Simulation summary

crystal	symmetry	case	functional	band gap by PBE0 with 35% exact exchange [eV]
Ag3 Co2 F7	P1, No. 1	share: 35	PBE0 with 35% exact exchange	4.64